We ran rev-vdW-DF2 on the reaction IrO2* → IrO* + O* on Ir(211) and found that its Ir-O distance in the transition state (breaking bond) is 2.44 Å, its magnitude of the transition state's imaginary frequency (rigid slab) is 63 cm-1, its net Bader charge on the adsorbate in the transition state is -0.69 e and its zero-point correction to the forward barrier is -0.02 eV.